Computed values

At the HSE06 on r²SCAN geometries level, an O atom (bonded to 2 In and 2 Zn; 3.17 Å from the defect) at an O vacancy holding two H (charge 0; as two H on metals; the missing O was bonded to 3 In and 1 Zn; nearest metals Zn at 1.9 Å, In at 2.2 Å, In at 2.2 Å, In at 2.3 Å and Zn at 3.0 Å) in amorphous InGaZnO4 (remark: such values missed their lab check; a learned potential made the glass) shows an electric quadrupole coupling constant C_Q of the O-17 nucleus of -2.94 MHz.